Simulation summary

DFT-r2SCAN gives Be on In's site at the P core of the 30° Shockley partial in InP (F-43m) (Burgers vector 1/6⟨112⟩, line along ⟨110⟩, glide plane (111), core structure: glide set, with its core atoms paired along the line, one defect per 16.7 Å of line) a distance between Be and its closest neighboring atom at the core, charge -1 of 2.19 Å, a Löwdin Q(Be), core site, charge state -1 of 1.38 e, a separation between the most favourable binding site and the centre of the dislocation core in charge state -1 of 6.5 Å and an excess Voronoi volume, in the undecorated dislocation core, of the lowest-energy site for defect charge -1 of -2.6 %.